Q: What does r2SCAN+SOC give for neutral Au(i) in tetragonal Ga4AuPt3Ba2 [P-4m2, #115] (30-atom supercell)?
A: The density of states within about 0.4 eV of the Fermi level is 0.465 states/eV per atom.

Task: estimate the DFT-HSE06 result for orthorhombic PtYbGe [Pnma, #62].
Answer: density of states within about 0.4 eV of the Fermi level 0.483 states/eV per atom

Task: estimate the AM05 result for trigonal MoZrCN [P3, #143].
Answer: density of states within about 0.4 eV of the Fermi level 0.466 states/eV per atom

Q: What does DFT-HSE06 give for Ba substituting for La (next to 4 Fe and 10 Sn) in La3Fe2Sn7 [P2/m] (1 in 6)?
A: The density of states within about 0.4 eV of the Fermi level is 0.403 states/eV per atom, the spin polarisation near the Fermi level is -28.39 %, the net spin moment of the cell is 9.837 μB and the largest spin moment on one atom is 2.810 μB.

Q: What does DFT-HSE06 give for Si(In) (next to 4 Ga and 8 In) in tetragonal BiGaIn6 [P4/mmm, #123] (substitution level 1/24) (remark: doubtful: this method may have relaxed the cell to another structure than the given one)?
A: The density of states within about 0.4 eV of the Fermi level is 0.368 states/eV per atom.

Q: What does DFT-r2SCAN give for In substituting for Ru in B2 TiRu [Pm-3m] (1 in 16)?
A: The density of states within about 0.4 eV of the Fermi level is 0.325 states/eV per atom.

Q: What does DFT-HSE06 give for Ag(Pd) in tetragonal Pd2YLa [P4/mmm, #123] (substitution level 1/16)?
A: The density of states within about 0.4 eV of the Fermi level is 0.639 states/eV per atom.

Task: estimate the DFT-HSE06 result for Sc substituting for Nb in Ta2NbMo5 [I4/mmm] (1 in 4).
Answer: density of states within about 0.4 eV of the Fermi level 0.553 states/eV per atom

Q: What does HISS give for a neutral Sn vacancy in SnGe7 [Imm2] (32-atom cell)?
A: The density of states within about 0.4 eV of the Fermi level is 0.112 states/eV per atom.

Q: What does DFT-r2SCAN give for N(B) in hexagonal Pt3CaB [P-6m2, #187] (substitution level 1/6)?
A: The density of states within about 0.4 eV of the Fermi level is 0.284 states/eV per atom.

Task: estimate the DFT-PBEsol result for neutral v(Hf) (site 2 of 2) in rhombohedral VHf4C5 [R-3m, #166] (30-atom supercell).
Answer: density of states within about 0.4 eV of the Fermi level 0.283 states/eV per atom

Task: estimate the DFT-HSE06 result for Mn substituting for Cr in Ta3Nb2CrC6 [P3m1] (1 in 4).
Answer: density of states within about 0.4 eV of the Fermi level 0.250 states/eV per atom, spin polarisation near the Fermi level -4.87 %, net spin moment of the cell 10.78 μB and largest spin moment on one atom 3.443 μB

Task: estimate the BEEF-vdW result for neutral K(i) in cubic Cu3AsS4 [P-43m, #215] (32-atom supercell).
Answer: density of states within about 0.4 eV of the Fermi level 0.392 states/eV per atom

Task: estimate the WC result for As(Ge) in tetragonal ZrYGe [I4/mmm, #139] (substitution level 1/10).
Answer: density of states within about 0.4 eV of the Fermi level 1.018 states/eV per atom

Task: estimate the DFT-PBEsol result for neutral V(Ti) (site 2 of 6) in orthorhombic Ti4O [Pmmm, #47] (30-atom supercell) (remark: doubtful: the average over energy may be far from the value at the Fermi level itself, and can even change the other way).
Answer: density of states within about 0.4 eV of the Fermi level 0.811 states/eV per atom

Q: What does DFT-PBEsol give for neutral Ba(i) in rhombohedral Pt6Ba2BSb [R-3m, #166] (30-atom supercell)?
A: The density of states within about 0.4 eV of the Fermi level is 0.389 states/eV per atom.

Q: What does DFT-PBEsol give for Ti2VGe6 [C222]?
A: The density of states within about 0.4 eV of the Fermi level is 0.417 states/eV per atom.

Q: What does rev-vdW-DF2 give for neutral Cu(Al) (site 4 of 4) in tetragonal Al7Cu [P4/mmm, #123] (32-atom supercell)?
A: The density of states within about 0.4 eV of the Fermi level is 0.361 states/eV per atom.

Q: What does DFT-r2SCAN give for neutral V(In) (site 1 of 4) in trigonal In4AsSb3 [P3m1, #156] (32-atom supercell)?
A: The density of states within about 0.4 eV of the Fermi level is 0.317 states/eV per atom.

Task: estimate the DFT-PBEsol result for Sn(Ta) in D022 Al3Ta (substitution level 1/9).
Answer: density of states within about 0.4 eV of the Fermi level 0.300 states/eV per atom

Q: What does DFT-HSE06 give for a neutral N interstitial in HfTa2Nb3N6 [P-6m2] (48-atom cell)?
A: The density of states within about 0.4 eV of the Fermi level is 0.158 states/eV per atom.

Task: estimate the DFT-r2SCAN result for Ga(Al) in cubic AlFe4W [F-43m, #216] (substitution level 1/4).
Answer: density of states within about 0.4 eV of the Fermi level 0.597 states/eV per atom, spin polarisation near the Fermi level 21.11 %, net spin moment of the cell 33.88 μB and largest spin moment on one atom 2.401 μB

Task: estimate the DFT-r2SCAN result for neutral Cs(i) in tetragonal Cs2Cd2AsBi [P4mm, #99] (24-atom supercell).
Answer: density of states within about 0.4 eV of the Fermi level 0.173 states/eV per atom

Task: estimate the SG4 result for trigonal SnSi3 [P3m1, #156].
Answer: density of states within about 0.4 eV of the Fermi level 0.097 states/eV per atom

Task: estimate the DFT-PBEsol result for neutral Cu(Rh) in tetragonal InCu2Rh [I-4m2, #119] (32-atom supercell).
Answer: density of states within about 0.4 eV of the Fermi level 0.379 states/eV per atom

Task: estimate the DFT-PBEsol result for trigonal Co2Ir [P-3m1, #164] (remark: not the ground state).
Answer: density of states within about 0.4 eV of the Fermi level 1.162 states/eV per atom, spin polarisation near the Fermi level -17.98 % and largest spin moment on one atom 1.710 μB

Q: What does DFT-PBEsol give for Ga(Al) (12-fold site) in monoclinic Al11Sr3 [C2/m, #12] (substitution level 1/22)?
A: The density of states within about 0.4 eV of the Fermi level is 0.384 states/eV per atom.

Q: What does DFT-r2SCAN give for Cl(B) in hexagonal Rh3YB2 [P6/mmm, #191] (substitution level 1/12)?
A: The density of states within about 0.4 eV of the Fermi level is 0.351 states/eV per atom.

Q: What does DFT-HSE06 give for BaCu [R-3m]?
A: The density of states within about 0.4 eV of the Fermi level is 0.637 states/eV per atom.

Task: estimate the DFT-r2SCAN result for SrPt3Ga2 [P6/mmm].
Answer: density of states within about 0.4 eV of the Fermi level 0.273 states/eV per atom

Task: estimate the DFT-PBEsol result for Co(Rh) (next to 8 Hf and 6 Rh) in tetragonal Rh3MnHf4 [P4/mmm, #123] (substitution level 1/12).
Answer: density of states within about 0.4 eV of the Fermi level 0.697 states/eV per atom, spin polarisation near the Fermi level -0.12 % and largest spin moment on one atom 0.888 μB

Q: What does WC give for neutral V(Hf) in trigonal HfSrB2C2 [P-3m1, #164] (24-atom supercell)?
A: The density of states within about 0.4 eV of the Fermi level is 0.194 states/eV per atom.